{"compound": "aqueous cleavage of the Si-H bond of Si-H on the dimer of a nine-atom cage cut from Si(100) and capped with H (a cluster model of silicon) by HF2⁻ with NH4⁺", "system": "associative mechanism, 3 additional explicit waters, preformed etchant complex at 1 mol/L", "method": "PBE0-D3(BJ)/SMD//B3LYP-D4", "remark": "this method missed its lab check", "Gibbs free energy barrier at 25 °C (largest rise from the reactants or any preceding minimum) [kJ/mol]": 112.5, "log10 of the pseudo-first-order Eyring rate constant per bond in s⁻¹ at 25 °C and 1 mol/L preassociated etchant": -6.9}
{"compound": "alpha-gallium oxide", "space_group": "R-3c", "system": "Ni at an interstitial site, q = +2, spin state 2S = 2", "method": "GGA-PBEsol", "Ni–O distance to the 6 nearest O neighbors [Å]": 2.02, "k_stretch(Ni–O) for the 6 nearest O atoms [eV/Å²]": 5.1, "Ni–Ga distance to the 2 nearest Ga neighbors [Å]": 2.31, "k_stretch(Ni–Ga) for the 2 nearest Ga atoms [eV/Å²]": 8.0}